First-principles data

rev-vdW-DF2 predicts that Ti substituting for W in an isolated 2H-WS2 monolayer biaxially stretched by 2% (remark: a lower bound, as the guest's own compounds aren't counted; not checked against measurements) has an E_f(q = 0), W-rich, μ_Ti = μ(hcp Ti) of -0.70 eV and an E_f(q = 0), S-rich, μ_Ti = μ(hcp Ti) of -3.15 eV.

LAK + Landauer transport predicts that H at the fcc Cu Σ7 (111) twist GB (interstitial solute, N/A = 2.58 nm⁻²) (remark: the same calculation in r2SCAN missed its lab check on pure metals' clean boundaries; the solute changed the boundary's structure; may not be converged) has a ΔRA relative to the clean boundary of 0.024 fΩ m², a RA of 0.128 fΩ m², an average probability of electron reflection of 12.5 % and a G/A (Landauer) of 0.9755 ×10¹⁵ S/m².

RPBE//r2SCAN+rVV10 predicts that the reaction Si-H* + Zr(NEtMe)4 → Si-NEtMe* + ZrH(NEtMe)3 (ligand's swap with surface hydrogen) on H/Si(100)-(2×1) with one H at each end of every dimer (slab area 1.18 nm² per cell) (remark: not checked against measurements; crowded by its periodic images; the saddle covers only part of the step) has an Ea (from the adsorbed state) of 1.43 eV, a transition-state energy relative to the separated reactants of 2.07 eV and a transition-state energy relative to the adsorbed products of 0.13 eV.

r2SCAN+rVV10 gives Zr-site co-substituted SrZrO3 perovskite (1 Mg + 2 Nb, 8-f.u. cell) (lowest-energy config. found, stress = 0, SG P-1, pseudocubic a ≤ b ≤ c) (remark: this method missed its lab check) a soft-mode frequency along the a axis of 89 cm^-1, a soft-mode wavenumber along b of 83 cm^-1, a frequency of the c-polarised soft phonon of 97 cm^-1, a fraction of the a-axis ionic permittivity due to the soft mode of 0.10, a ratio of the soft-mode dielectric strength to the ionic permittivity along b of 0.14 and a soft-mode fraction of the ionic dielectric tensor component ε_ion,cc of 0.12.

r2SCAN on r2SCAN+rVV10 geometries predicts that a surface Ti atom (bonded to 4 O, and to S of the adsorbate; 1.5 Å below the adsorbate-free surface's top heavy atom) beside the adsorbed product of the step OH* + H2S → SH* + H2O on hydroxylated anatase TiO2 (001) facet with 4.7 singly coordinated OH groups per nm² (adsorbed at a surface density of 0.78 × 10¹⁴ per cm²) (remark: the real surface's full reconstruction is left out; the product may have lower forms) has a ground-state QTAIM charge of Ti of 2.19 e and a Q_Bader of Ti (final state, incl. core-hole charge) of 1.95 e.

r2SCAN gives Al replacing Hf at the I2 fault, (0001) plane, in hexagonal Hf (P63/mmc, hexagonal) (remark: not checked against measurements) a segregation energy at the site closest to the fault plane (negative = bound) of -0.222 eV.

optB86b-vdW gives a bilayer of GaSe-type Ga2SeTe (Se-Ga-Ga-Te from the bottom) on SnSe2 in AbC BaaB stacking (sites lettered from the bottom, anions in capitals, strained to a common lattice) (remark: not checked against measurements; rough, as the gap is nearly or fully closed) an electrostatic potential difference (vacuum above minus vacuum below) of 497.8 mV, an interlayer shear phonon frequency with the layers treated as rigid of 14.9 cm^-1 and a rigid-layer breathing mode frequency of 24.5 cm^-1.

HSE06 predicts that a nearest-neighbor Sc_{Al}–Mg_{Al} pair in AlN (charge 0, spin 1/2, about Cs symmetry, nucleus: Sc with 4 N at 2.04 to 2.05 Å, part of the defect, 4.98 Å from the atom with the most spin) (remark: transition-metal guests' couplings missed their lab check) has a ⁴⁵Sc HFC principal component Aii (smallest by absolute value) of 9.38 MHz, an intermediate-magnitude principal value of the ⁴⁵Sc hyperfine tensor of 9.44 MHz, a ⁴⁵Sc A-tensor principal component of largest magnitude of 16.6 MHz and a ⁴⁵Sc hyperfine A_iso (core-polarization term) of -0.73 MHz.